Calculated properties

Pd5Zn2Cu intermetallic in I4/mmm / r2SCAN+SOC / volume: 14 Å³ per atom
Ga2InN2Sb in Cm / GGA-PBEsol / volume: 17 Å³ per atom